- MgCu2SiSTe3 in Cm, no. 8, point defect Bi_Te (site 1 of 2), 1 in 12: PET-OMat-S (machine-learned potential) substitution energy 1.41 eV
- Sc5CN4 in I4/m, no. 87, (001) slab, 4.5 Å film: rev-vdW-DF2 density of states within about 0.2 eV of the Fermi level 0.438 states/eV per atom
- Ga2GeTe in I-42d, no. 122, (110) slab, 4.2 Å film: LDA ionization potential 5.23 eV
- Fe2Co2Al7 in C2/m, no. 12, (010) slab, 11.1 Å film: r2SCAN mean distance to the nearest neighbour 2.390 Å, distance between the film's outermost nuclei 10.22 Å, shortest distance between two atoms 2.324 Å
- Nb5Au2 in I4/mmm: v2-sregTM density of states within about 0.4 eV of the Fermi level 0.919 states/eV per atom
- ZrTi2Pd3GeSi2 in Cm, no. 8: WC (remark: doubtful: it includes the strain energy of another functional's geometry) energy of mixing from Ti3Pd3GeSi2 and Zr3Pd3GeSi2 in the Imm2 structure 10.74 meV/atom
- Mg2Au2Ag3 in C2/m, (001) surface, 12.9 Å film: r2SCAN work function 4.10 eV
- MgScCu4 in F-43m: LDA density of states within about 0.4 eV of the Fermi level 0.495 states/eV per atom
- Mg2CdZn2S5 in I-4m2: AM05 hole mass (harmonic mean over directions) 0.525 m_e
- Ba2MgAsSb in Cmc21, no. 36: HSE06 calculated band gap 1.42 eV
- Sr2Zr3O8 in C2/m: r2SCAN volume 15.4 Å³ per atom
- ZrTiGeSi3 in C2221, neutral Si vacancy (14-fold site), 36-atom cell: AM05 density of states within about 0.4 eV of the Fermi level 0.460 states/eV per atom